perovskite SrTiO3 with 1 Zr for Ti in 4 formula units, (001) film clamped to the lattice of LaNiO3, space group P4 | LDA (remark: not checked against measurements; for one orientation of the dopants) | calculated band gap: 2.24 eV
5-layer stack of WSe2 in AbA BcB CaC AbA CaC stacking, stacking listed bottom to top, anions in uppercase | LDA (remark: not checked against measurements) | calculated band gap: 0.94 eV
perovskite BaTiO<sub>3</sub>:Hf (4 Hf_Ti per 8 f.u.), one quasi-random cell, stress-free, space group Cc | DD-PBE0 on r²SCAN+rVV10 geometries (remark: not checked against measurements) | calculated band gap: 4.38 eV
Sr<sub>2</sub>TiO<sub>4</sub>:Sn (Ruddlesden-Popper structure, 1 Sn in place of Ti per 4 f.u.), P4/m structure at its equilibrium lattice parameters | HSE06 on r²SCAN+rVV10 geometries (remark: not checked against measurements) | calculated band gap: 3.54 eV